Simulation summary

Q: What does HSE06 give for the Sr-Al-Pt-Pb compound SrAl2PtPb (Fmm2, orthorhombic)?
A: The volume is 23 Å³/atom.